First-principles data

r²SCAN predicts that SrMg2Br6 (space group P-31m) has a bulk modulus of 31 GPa.

the study of doping limits (r2SCAN, against HSE06's band edges) predicts that Na5Au3Hf4O12 (space group #189) has a n-type doping limit below the conduction-band bottom of 2.74 eV.

r²SCAN gives ZrIrAu (space group #63) a bulk modulus of 171 GPa.

r²SCAN gives Y3N2F3 (space group #166) a volume of 14.2 Å³/atom.

r²SCAN gives Sr3Nb2O7 (space group I4/mmm) a shear modulus of 78 GPa and a Young's modulus of 201 GPa.

r²SCAN predicts that Cd2ScTaO6 (space group P21/c) has a volume of 12.0 Å³/atom.

r²SCAN gives the (110) surface of Li2CuAl (space group F-43m) a surface energy of 1.01 J/m2.

r2SCAN+rVV10 predicts that a (0001)-oriented Tl2Sc7N6 surface (space group #194) has a surface energy of 0.91 J/m2.

r2SCAN+U predicts that Ca6Mn5TiO18 (space group #14) has a volume of 10.4 Å³/atom.

r2SCAN+rVV10 predicts that a (001)-oriented NbSe2Br2 surface (space group #12) (against: TiO2) has a semilocal ionisation energy of 5.39 eV and a semilocal electron affinity of 4.26 eV.

r2SCAN+U gives FeInGaO4 (space group #10) an energy of formation of -1.89 eV/atom.

r²SCAN predicts that Sm2SnSb (space group #166) has a mean energy of a set of vacancies of 2.10 eV.

As measured, CsF (Fm-3m) has a band gap of 10.0 eV. r2SCAN+rVV10 gives rocksalt cesium fluoride a calculated band gap of 6.09 eV.

HSE predicts that Li6PbZnF12 (space group #148) has a calculated least direct gap of 4.55 eV and a calculated band gap with spin-orbit coupling of 4.44 eV.

r²SCAN predicts that LiHoO2 (space group #14) has a density of 6.67 g/cm³ and an energy above competing phases of 13 meV/atom.

r²SCAN predicts that a (103)-oriented CuAlSi2N4 surface (space group #82) (remark: may be polar) has a surface energy of 2.74 J/m2.

r²SCAN gives a (10-10)-oriented K2Hf3Pd9P7 surface (space group #174) a surface energy of 0.80 J/m2.

r2SCAN+rVV10 gives CsBaAu2Sb2 (space group #164) a volume of 33.8 Å³/atom.

r2SCAN+U gives CuZn3B6O13 (space group #8) (remark: the magnetic order is undecided) a largest atomic moment of 0.74 μB, a magnetisation of 0.06 T and a lead of parallel spins over the best other order of 0.0 meV per magnetic atom.

the study of adsorption in HSE06 (starting from r2SCAN's structures) gives a (010)-oriented MgFeSi2N4 surface (space group #7) (slab: large) an adsorption energy of CO by HSE06 of -0.73 eV.

r2SCAN+U predicts that La3Fe2CrO9 (space group #24) has a density of 6.66 g/cm³ and an energy above competing phases of 8 meV/atom.

r2SCAN+rVV10 gives HgZn3Te4 (space group Pm) a calculated band gap of 1.04 eV.

r²SCAN gives Lu5Co6Ni5 (space group #166) an energy of formation of -0.31 eV/atom.

r²SCAN gives Ti2MoB4C (space group R3m) (no spin) a volume of 8.9 Å³/atom.

r2SCAN+rVV10 gives Cd4Te3S (space group Pmm2) an energy of formation of -0.56 eV/atom.

learned potential, on a structure that it relaxed and DFT didn't gives a (010)-oriented Co5Ga2C surface (space group #65) (slab: large) an adsorption energy of COOH by a learned potential, on a structure that it relaxed and DFT didn't of -0.70 eV, an adsorption energy of HCOO by a learned potential, on a structure that it relaxed and DFT didn't of -0.88 eV and an adsorption energy of COOH less that of HCOO by a learned potential, on a structure that it relaxed and DFT didn't of 0.18 eV.

r2SCAN+rVV10 gives SrPdO3 (space group Pbca) a bulk modulus of 91 GPa.

r²SCAN gives Zn20W6ON24Te (space group #143) a net moment of 0.00 μB/atom.

r²SCAN gives a (001)-oriented LaIr2Ge2 surface (space group #139) a surface energy of 1.14 J/m2.

r²SCAN gives HfNb5C6 (space group #12) a net moment of 0.00 μB/atom.

r²SCAN predicts that Tl2Bi3Te5 (space group #166) has a volume of 35.4 Å³/atom.

r²SCAN predicts that Zr15SbO7N17 (space group #1) has a bulk modulus of 208 GPa.